At the N12 level, neutral In on the Rh site (InRh) (site 1 of 3) in tetragonal Ca2Rh4InGa3 [P-4m2] (30-atom host supercell, chemical potentials taken from the elemental phases) (remark: doubtful: it includes the strain energy of another functional's geometry) shows a formation enthalpy of 1.57 eV.
At the HSE12s level, the (010) surface of Mg8Au3Bi2 [Cmmm] (21.9 Å film) shows a calculated energy gap of 0.00 eV.
According to optB88-vdW, In replacing Sn (InSn) (site 3 of 3) in monoclinic Sn5BiSe6 [C2/m] (1/20 substitution) (remark: doubtful: it includes the strain energy of another functional's geometry) has a substitutional energy of -0.67 eV.
At the HSE06 level, a neutral S vacancy (2-fold site) in PtGeS2Se [C2/m] (30-atom cell) (remark: doubtful) shows a calculated widest band gap in the vicinity of the Fermi level of 0.896 eV.
At the PBEsol level, the orthorhombic PtTe5 (100) surface [Cmmm] (slab thickness = 8.2 Å) (remark: doubtful) shows a DOS within ~0.2 eV of EF of 0.612 states/eV per atom.
According to AM05, YGe [Pnma] has a DOS within ~0.4 eV of EF of 0.497 states/eV per atom.
At the HSE12 level, TaGe [P213] shows a calculated energy gap of 0.00 eV.
At the PET-MAD-S 1.6 (machine-learned potential) level, monoclinic CaMg3C6 [Pm] shows a vt (polycrystal) of 4.072 km s⁻¹ and a Debye temperature ΘD from the average sound velocity of 567.7 K.